First-principles data

Calculations on a neutral Au interstitial in Sr2Au4InGa3 (P-4m2) (30-atom cell) with WC yield a density of states within about 0.4 eV of the Fermi level of 0.406 states/eV per atom.

With LDA, we obtain for tetragonal Ni₅VP (P4/mmm, tetragonal) a density of states within about 0.4 eV of the Fermi level of 1.017 states/eV per atom, a spin polarisation near the Fermi level of 15.25 % and a largest spin moment on one atom of 0.461 μB.